Formula & System & Theory & Remark & Result \\
\hline
ferroelectric Pca2_1 Hf0.5Zr0.5O2(001) film sandwiched between W(110) electrodes under short-circuit conditions & 8 cation planes thick, ordered alloy, bcc W strained to fit the film, abrupt single-domain model, polarization counted from cubic fluorite, with Sr in place of all the outermost cations and 1 O removed for each outermost cation at its top interface, polarized toward the top interface & TASK on r²SCAN+rVV10 geometries & the same calculation in HSE06 missed its lab check; the film became distorted at an interface & electron barrier Φ_e at the interface with negative bound polarization charge 2.24 eV; electron Schottky barrier height with polarization pointing toward the interface 2.87 eV; hole barrier height for polarization directed away from the interface 3.14 eV; E_F − E_V at the interface that the polarisation points towards 2.51 eV \\
reaction Hf(NH3)Cp2Cl2* → Hf(NH2)Cp2Cl2* + H* on Hf/N-terminated HfN(100) & - & r²SCAN+rVV10//rev-vdW-DF2 & the same calculation in rev-vdW-DF2 missed its lab check; the barrier may be far too high, as the path may not begin at the reactant's lowest pose; only an estimate, as no saddle converged & activation barrier relative to the adsorbed reactant 0.52 eV \\
Mn(C2H6O7P2)(H2O)4⁺ (aq) & octahedral, quintet, ligand bound by 2 phosphoryl O, protonated at alcohol O and phosphoryl O ×2; ligand, in any protonation state: 1-hydroxyethane-1,1-diphosphonate & B3LYP-D4/C-PCM with no outer waters & - & r_min(Mn–O_phosphoryl) 1.865 Å; longest ligand Mn–O(phosphoryl) bond distance 1.874 Å; shortest Mn–OH2 bond length 2.006 Å; maximum Mn–O(water) bond length 2.227 Å \\
corundum (alumina) & (Ga_Al + Zr_Al) complex, global-minimum configuration found for each charge state & DFT (r2SCAN) & not checked against measurements & lowest principal value of the force dipole tensor at defect charge q = +1, Fermi level at the top of the valence band (positive when it dilates the crystal) 21.0 eV; median eigenvalue of P_ij for q = +1 and E_F = E_v (positive = lattice expansion) 21.0 eV; largest principal value of the elastic dipole tensor in charge state +1 with the Fermi level at the VBM (positive for lattice expansion) 22.8 eV \\
reaction CCHCH2CHC* + O* → CCHCHCHC* + OH* on the Pt(111) surface & - & rev-vdW-DF2 & this method missed its lab check & activation energy relative to the separately adsorbed reactants 1.46 eV \\
rutile (titanium dioxide) & (Mg_Ti + V_O) complex, charge 0, atom: Ti with 5 O at 1.77 to 1.93 Å, 2.3 Å from the defect & DFT (r2SCAN) & - & net Bader charge on Ti in the ground state 2.26 e; Ti Bader charge variation ΔQ with respect to the perfect lattice -0.08 e \\
amorphous Ga-Zn oxide (Ga:Zn = 1:5) & O atom (bonded to 4 Zn; 3.78 Å from the defect) at an O vacancy holding one H (charge -1; as H on metal; the missing O was bonded to 1 Ga and 2 Zn; nearest metals Ga at 1.5 Å, Zn at 1.5 Å, Zn at 1.9 Å, Zn at 3.1 Å and Zn at 3.2 Å) & HSE06 on r²SCAN geometries & such values missed their lab check; a learned potential made the glass; it may ionize in a larger cell; metals trap two of the electrons, and in HSE06 such forms are almost never as stable as charge +1 & ¹⁷O quadrupole coupling C_Q (eQV_zz/h) 2.24 MHz \\
gas-phase ligand-exchange reaction RhH(CO)4 + Ga(CH3)3 → Rh(CH3)(CO)4 + GaH(CH3)2 & - & transition-state theory with Eckart tunneling on PW6B95-D3(BJ)//ωB97X-D3(BJ) & not checked against measurements; a far lower saddle may exist & decadic logarithm of the reaction rate constant in cm³ per molecule per second at 100 °C in the high-pressure limit -38.4; decadic logarithm of the reaction rate constant in cm³ per molecule per second at 200 °C in the high-pressure limit -33.5; decadic logarithm of the reaction rate constant in cm³ per molecule per second at 300 °C in the high-pressure limit -30.2; decadic logarithm of the reaction rate constant in cm³ per molecule per second at 400 °C in the high-pressure limit -27.9 \\
gaseous Si(OMe)3(dmae) & name: (2-dimethylaminoethoxy)trimethoxysilane & binary-encounter-Bethe (BEB) theory on Hartree-Fock orbitals with an ωB97M-V threshold & not checked against measurements & total electron impact ionisation cross-section at 70 eV 28.5 Å²; total electron impact ionisation cross-section at 100 eV 28.5 Å²; total electron impact ionisation cross-section at 200 eV 23.5 Å²; total electron impact ionisation cross-section at 500 eV 14.1 Å²; total electron impact ionisation cross-section at 1000 eV 8.65 Å² \\
3C-gallium phosphide & (O_P + V_Ga) complex, charge -2, atom: O with 3 Ga at 1.99 Å, part of the defect & DFT (r2SCAN) & - & net Bader charge on O in the ground state -1.16 e \\
hydroxylated wurtzite ZnO(0001), with 5.6 bridging OH per nm² & band of the bend of OH bonded to three Zn (the higher in wavenumber of 2 such; 4 modes per cell) at the reacting site before the step O-H* + HfCl4 → O-HfCl3* + HCl, 1.1 nm² cell & DFT (PBEsol) & such values missed their lab check in r2SCAN+rVV10; the slab has an unscreened polarization field & intensity-weighted average harmonic wavenumber 579 1/cm \\
molecular N2 trapped interstitially in an amorphous In/Ga/Zn oxide, In:Ga:Zn = 1:1:2 & void-adjacent site where it sits as molecular N2 in charge state 0, neither N bonded to a metal, E_F at the CBM, relative to N2 gas & DFT (r2SCAN) & a learned potential made the glass; not checked against measurements; without dispersion; one site in one model & ΔE_f (charge 0) 0.96 eV \\
interstitial hydrogen near the interface of amorphous SiO2 on (-201) β-Ga2O3 & 5.2 Å into the β-Ga2O3 from interface 2, bonded to 1 O at charge +1, bonded to 2 Ga at charge -1 & hybrid DFT (HSE06) & one site in one model & net spin magnetic moment in charge state +1 0.00 Bohr magnetons; shortest bond length of the H atom, to O, charge state +1 0.963 Å; partial charge of the hydrogen atom from intrinsic atomic orbitals, charge state +1 0.38 e \\
vacant Si site near the boundary between Si2N2O and a Si(001) substrate & site with 4 bonded Si neighbours, 5.2 Å into Si from interface 1 & hybrid DFT (HSE06) & one site in one model; one charge is only metastable; a nearby site is lower; a lower state of another sort isn't counted; this method missed its lab check & ε(+2/+1) − E_VBM, Si -0.15 eV; (+2/+1) charge transition level below the CBM of Si 1.28 eV; E(+2/+1) − E_V, with E_V of amorphous Si2N2O 1.33 eV; depth of the (+2/+1) defect level below the conduction band edge of amorphous Si2N2O 3.68 eV; ε(+1/0) − E_VBM, Si -0.22 eV; (+1/0) charge transition level below the CBM of Si 1.35 eV \\
amorphous Ga-Zn oxide (Ga:Zn = 5:1) & Ga atom (bonded to 5 O; 3.79 Å from the defect) at interstitial H (charge -1; as a hydroxyl; nearest metals Ga at 2.4 Å, Ga at 2.5 Å, Zn at 2.8 Å, Ga at 2.9 Å and Ga at 3.0 Å) & HSE06 on r²SCAN geometries & such values missed their lab check; a learned potential made the glass; metals trap two of the electrons; includes a lasting rearrangement of the glass & ⁷¹Ga C_Q 19.1 MHz \\
Cl-terminated Si0.5Ge0.5(100)-(2×1) with one Cl per dimer atom & etch step (*Ge)(*Si)SiCl2 + HCl(g) → (*Ge)SiCl3 + *SiH (HCl breaking the Si-Si back bond; once the site has reacted with 1 HCl), simulation cell of 1.22 nm² & RPBE//r²SCAN+rVV10 & r2SCAN+rVV10 missed its lab check on barriers; includes the strain of a crowded layer; one random arrangement of the alloy; other bonds change too & activation energy from the adsorbed state 2.09 eV; saddle-point energy relative to the separated-reactant asymptote 2.18 eV; ΔE‡_rev 2.20 eV; ΔE‡_overall (maximum of E_j − E_i with state j after state i) 2.18 eV \\
chlorine-on-oxygen substitutional defect in amorphous indium-gallium-zinc oxide (In:Ga:Zn molar ratio of 1:4:1) & - & DFT (r2SCAN) & a learned potential made the glass; not checked against measurements; the sites that gave a value needn't be typical; some of the neutral vacancies are shallow in r2SCAN, and may ionise in a larger cell & standard deviation over sites of the Fermi level, counted upwards from the conduction band minimum, at which the ion takes two electrons and parts into a neutral O vacancy and a distant ion (charge +1) 0.22 eV \\
bixbyite yttrium oxide & Fe_Y center, charge 0, spin 5/2, on the Y site with 6 O at a mean 2.28 Å, about S6 symmetry, nucleus: Fe with 6 O at 2.12 to 2.13 Å, part of the defect and with the most spin & r²SCAN on HSE06 geometries & - & atomic spin population (Voronoi partitioning) 4.213 electrons \\
(10-10) surface of AlN with one OH group bound to each outermost aluminum atom and one hydrogen atom to each outermost nitrogen atom & Al atom (bonded to 2 C and Cl, and to O of the surface) of intact adsorbed AlMe2Cl, surface concentration Γ = 1.08 nm⁻² & PBEsol ΔSCF on r²SCAN+rVV10 geometries & not checked against measurements; the surface is metastable, as it has a lower form & Al 2p3/2 XPS chemical shift vs. gas-phase Al(CH3)2Cl (its Al bonded to 2 C and Cl) -2.58 eV \\
Ta impurity at the Σ19 (331)/[1-10] symmetric tilt boundary of fcc Cu & on Cu sites, solute coverage 3.59 atoms/nm² & DFT (r2SCAN) & - & shortest Ta-Ta contact 2.53 Å; min. Ta-Cu interatomic distance, d_min 2.74 Å; Q_Bader of solute Ta 0.84 e; expansion normal to the boundary relative to the clean boundary 0.12 Å \\
gaseous WI & name: tungsten monoiodide & G0W0@ωB97X-D3(BJ)//ωB97X-D3(BJ) & not checked against measurements & binding energy of occupied level 1 counted down from the HOMO, degenerate levels counted once 7.9 eV; binding energy of occupied level 2 counted down from the HOMO, degenerate levels counted once 8.5 eV; binding energy of occupied level 3 counted down from the HOMO, degenerate levels counted once 8.8 eV; binding energy of occupied level 4 counted down from the HOMO, degenerate levels counted once 9.6 eV; binding energy of occupied level 5 counted down from the HOMO, degenerate levels counted once 10.2 eV; binding energy of occupied level 6 counted down from the HOMO, degenerate levels counted once 10.7 eV \\
single Ni adatom at an A step (with a square microfacet) of Re(0001) & - & transition-state theory on PBEsol with r²SCAN+rVV10's prefactor & the same calculation in r2SCAN+rVV10 missed its lab check on barriers; the prefactor is assumed, and may be tenfold off & rate constant k(25 °C) per path for descent of the step by the exchange mechanism 1.1 s⁻¹; rate constant k(100 °C) per path for descent of the step by the exchange mechanism 360 s⁻¹; rate constant k(250 °C) per path for descent of the step by the exchange mechanism 280000 s⁻¹; rate constant k(400 °C) per path for descent of the step by the exchange mechanism 1.1e+07 s⁻¹ \\
bare, unpassivated (111) Cu2O & O atom (bonded to H and C; donating 2 H bonds to O) of intact adsorbed acetylacetone (enol), surface concentration Γ = 0.81 nm⁻² & HSE06 ΔSCF on r²SCAN+rVV10 geometries & not checked against measurements; another termination may be more stable; the surface is metastable, as it has a lower form; includes a rearrangement of the slab; less sure, as electrons probably drifted into a level that the hole pulls down & ΔE_B(O 1s) relative to O bonded to H and C in the free Hacac molecule 0.09 eV \\
H3O⁺-mediated Ge–Si bond hydrolysis in GeH3–SiH3 (SiGe cluster model) in aqueous solution & adduct-free direct pathway, 1 M etchant, 3 added explicit waters & LC-ωPBE-D3(BJ)/SMD//B3LYP-D4 & this method missed its lab check; ωB97M-V's barriers for Ge and SiGe are far above those from measured etch rates & Gibbs energy of activation at 25 °C taken as the largest increase from the reactants or any preceding minimum 209.6 kJ/mol; common logarithm of the transition-state theory (TST) rate per bond per second in 1 molar etchant at 25 °C -23.9 \\
HI on Si-terminated tetragonal WSi2(112) with 14.5 preadsorbed F atoms per nm² & in-plane cell area 1.24 nm² & optB88-vdW//rev-vdW-DF2 & the same calculation in rev-vdW-DF2 missed its lab check on clean surfaces; the surface itself rearranges; the layer rearranges into a lower form than its reference; the layer has a lower arrangement that the search missed; may include a further rebuilding of the surface & adsorption energy (negative values indicate binding) -0.32 eV \\
amorphous Ga-Zn-O with Ga:Zn = 2:1 & interstitial H (charge 0; as H on metal; nearest metals Zn at 1.7 Å, Zn at 2.8 Å, Ga at 3.2 Å, Ga at 3.3 Å and Ga at 3.4 Å) & hybrid DFT (HSE06) & not checked against measurements; a learned potential made the glass & energy above the mean of the adjacent charge states, positive if this form is never stable, only the hydride counted at -1 1.98 eV \\
Si(111) covered by 1 ML H (one per top Si atom) & etch step (*Si)2Si(OH)2 + OH(g) → (*Si)Si(OH)3 + *Si• (OH• breaking the Si-Si back bond; once the site has reacted with 1 H2O), surface area of 1.15 nm² per cell & HSE06-D3(BJ)//r²SCAN+rVV10 with a ωB97M-V cluster correction & not checked against measurements; the path was followed in a higher electronic state & ΔE_rxn (separated reactants → product) -2.87 eV \\
vitreous La2O3 & reaction La-O + H2O → La-OH + H-O of one molecule with one La-O bond, one scissile bond of 2.45 Å picked for a low-energy TS, attacked La centre bearing 6 O, departing O bearing 4 La at 91°, 102° and 152° to the scissile bond & PBE0-D3(BJ) on r²SCAN+rVV10 geometries & barely checked against measurements; a learned potential made the glass; other bonds change too; probably about 0.2 eV too low, to judge by coupled cluster on molecules; the search is unsure in glasses with a metal; the attacked bond doesn't fully break & ΔE‡ (relative to the separated gas molecule and glass) -1.41 eV \\
amorphous In-Ga-Zn oxide (In:Ga:Zn = 3:2:1) & O atom (bonded to 2 In and 1 Ga; 3.13 Å from the defect) at an O vacancy (charge 0; the missing O was bonded to 2 In and 1 Ga; nearest metals In at 1.5 Å, In at 1.8 Å, Ga at 2.2 Å, In at 3.6 Å and Ga at 3.7 Å) & LAK on r²SCAN geometries & such values missed their lab check; a learned potential made the glass; the structure isn't a minimum in HSE06 & ¹⁷O quadrupole coupling C_Q (eQV_zz/h) 5.02 MHz \\
bare β-Si3N4(0001) & band of the rock of CH3 bonded to N (mixed with the N-C stretch of CH2 bonded to C and N; N-C stretch of CH3 bonded to N; the 2nd highest in wavenumber of 3 such; 6 modes per cell) at the reacting site after the step Hf(NEtMe)4 → Hf(NEtMe)3* + NEtMe*, 1.5 nm² cell & DFT (PBEsol) & such values missed their lab check in r2SCAN+rVV10; the product may have lower forms & intensity-weighted average harmonic wavenumber 1121 1/cm \\
O diffusion along the coincidence interface of Rh(111) with TiN(001) & 16:11 surface unit cells, twist angle 4.3°, in-plane strain in TiN of 2.4% and -0.8% & DFT (r2SCAN) & this method missed its lab check; an idealized interface & activation energy for migration of interstitial O along [-101] 1.59 eV; activation energy for migration of interstitial O along [1-21] 1.59 eV \\
F_O in a-InGaZnO4 (cooling rate 3 K/ps) & where the removed O had bonds to Ga (1.88 Å), Zn (2.02 and 2.10 Å) and In (2.29 Å) & DFT (r2SCAN) & a learned potential made the glass; not checked against measurements; one site in one model & Fermi level, counted upwards from the conduction band minimum, at which the ion takes two electrons and parts into a neutral O vacancy and a distant ion (charge +1) 1.01 eV \\